First-principles data

Compound & Symmetry & System & Functional & Remark & Result \\
\hline
TiSi$_{2}$ & P3$_{2}$12 & Bi atom occupying a Ti lattice site, substituted fraction x = 1/9 & HSE03+SOC & - & DOS within ~0.4 eV of E$_{F}$ 0.337 states/eV per atom \\
In$_{3}$Al$_{4}$P$_{2}$As$_{5}$ & Cm & neutral P-on-As antisite defect (site 4 of 5), 42-atom supercell, elemental reference states & PET-OMat-S (machine-learned potential) & - & formation energy E$_{f}$ -0.17 eV \\
Sc$_{5}$GeSe$_{5}$ & C2/m & - & r²SCAN & - & minimum atomic pair distance r$_{min}$ 2.664 angstrom \\
Ir3Zn & I4/mmm & - & PET-OMAD-S (machine-learned potential) & - & Voigt–Reuss–Hill shear modulus 155.7 GPa; VRH-averaged elastic modulus E 401.1 GPa; elastic constant C$_{11}$ 451.6 GPa; elastic constant C$_{12}$ 250.7 GPa; elastic constant C$_{13}$ 241.6 GPa; elastic constant C$_{33}$ 469.3 GPa \\
Cu$_{6}$InSn & P$\bar{6}$m2 & - & r²SCAN & - & DOS within ~0.4 eV of E$_{F}$ 0.276 states/eV per atom \\
Fr$_{5}$HF$_{4}$(110) surface & I4/m & t$_{film}$ = 13.7 Å & PET-MAD-S 1.6 (machine-learned potential) & - & E$_{surf}$ 0.13 J/m² \\
La2CoPt3Ge4 & C222 & Au substituting for Pt (4-fold site), 1 in 9 & GGA-PBEsol & - & DOS within ~0.4 eV of E$_{F}$ 0.555 states/eV per atom; spin polarization around the Fermi energy -7.75 %; net magnetic moment of the simulation cell (spin only) 3.989 Bohr magnetons; max. atomic spin moment m$_{s}$ 1.169 Bohr magnetons \\
Cs$_{3}$PSe$_{2}$S & Cm & - & PBEsol+D3(BJ) & doubtful: it includes the strain energy of another functional's geometry & energy of mixing ΔE$_{mix}$ (reference states: Cs$_{3}$PS$_{3}$ and Cs$_{3}$PSe$_{3}$, both in space group R3m) 6.162 meV per atom \\
MgPt$_{2}$In(100) surface & I4/mmm & t$_{film}$ = 8.3 Å & GGA-PBEsol & - & E$_{vac}$ − E$_{F}$ 4.25 eV \\
L21 MnCo$_{2}$Ge & - & Pt atom occupying a Ge lattice site, substituted fraction x = 1/8 & LDA (VWN) & doubtful: the result may owe much to the strain of another method's geometry & spin polarization around the Fermi energy 23.48 %; net magnetic moment of the simulation cell (spin only) 39.05 Bohr magnetons \\
YAgPb2S4 & P2/m & - & MACE-MPA-0 (machine-learned potential) & - & K$_{0}$ 58 GPa \\
Ba$_{3}$SmInS$_{6}$ & R$\bar{3}$c & Hg atom occupying an In lattice site, substituted fraction x = 1/4 & GGA-PBEsol & - & net magnetic moment of the simulation cell (spin only) 19 Bohr magnetons; max. atomic spin moment m$_{s}$ 5.215 Bohr magnetons \\